Computed values

Formula & Symmetry & Case & Theory & Remark & Result \\
\hline
Cu₂O(100) slab with 5.6 bridge-bonded OH per nm² (native Cu oxide model) & - & reaction Ru(cymene)(chd) → Ru(cymene)* + chd (with one of the surface's OH pulled off it and onto the Ru in the product's settled form; Ru(cymene)(chd) = (1,3-cyclohexadiene)(p-cymene)ruthenium), A = 1.43 nm², P = 10 Pa & transition-state theory on HSE06-D3(BJ)//r2SCAN+rVV10 & not checked against measurements; its electronic state is in doubt; with estimated vibrations & Arrhenius activation energy for product desorption into the gas phase at 250 °C 0.83 eV; log10 of the desorption rate constant of the gaseous product in s⁻¹ at 250 °C 8.0 \\
CH₃F surface species on a Mo₃Si(110) slab with silicon termination & - & - & optB88-vdW//rev-vdW-DF2 & the same calculation in rev-vdW-DF2 missed its lab check & ΔE_ads (negative for stable adsorption) -0.35 eV; formation energy referenced to gas-phase CH₄, HF and H₂ 0.72 eV \\
m-HfO₂ (110) slab in vacuum (P21/c, 8 cation layers) & - & biaxially strained by -3%, no adsorbates & one-shot HSE06 on r2SCAN+rVV10 orbitals and geometries & not checked against measurements; the k-mesh can miss a band edge & average ionization potential of the two surfaces 6.68 eV; electron affinity averaged over both surfaces 1.45 eV; calculated electronic band gap (counting any surface states) 5.2 eV \\
hydroxylated monoclinic ZrO2(-111), with 4.5 bridging OH per nm² & - & tricarbonyl(trimethylenemethane)ruthenium adsorbed on a full inhibitor layer of acetylacetone (enol) (bound by Hacac + OH* → C5H7O2* + H2O; 3.0 per nm²), 1.33 nm² cell & transition-state theory on HSE06-D3(BJ)//r2SCAN+rVV10 & not checked against measurements; with estimated vibrations & log10 of the first-order rate constant for molecular desorption in s⁻¹ at 150 °C 12.9 \\
ZB GaAs & - & chlorine on the arsenic site, charge +1, spin 1/2, about C3v symmetry, nucleus: As with 4 Ga at 2.44 to 2.45 Å, 10.19 Å from the atom with the most spin, mean of 3 alike & r2SCAN on HSE06 geometries & this charge is never the stable one & ⁷⁵As nuclear quadrupole coupling constant -3.95 MHz; spin-up minus spin-down electron count in the atom's Voronoi cell 0.003 electrons \\
B/Lu co-substituted wurtzite AlN with cation-site fractions of 8.33% B and 8.33% Lu & - & fully relaxed, single Al₄₀B₄Lu₄N₄₈ SQS & r2SCAN+rVV10 & - & average Born dynamical charge of N transverse to the c axis -2.58 e; average cc component of the Born effective charge tensor of N -2.73 e \\
MoSi2 & I4/mmm & V on Mo's site & LAK + defect scattering theory & not checked against measurements; only the initial slope, as a whole at.% may add far less; may not be converged with the cell's size & average residual resistivity per at.% over crystal directions, dilute limit 22.7 μΩ cm per at.% \\
substitutional Cl at the S site in a freestanding 2H-WS₂ monolayer under a compressive biaxial strain of 2% & - & - & DFT-HSE06 & such sites, shapes and spins missed their lab check & total magnetic moment (spin only) in charge state -1 0.0 μ_B; shortest Cl–W interatomic distance at charge -1 2.58 Å; atomic charge of Cl by Bader partitioning, total charge -1 -0.56 e \\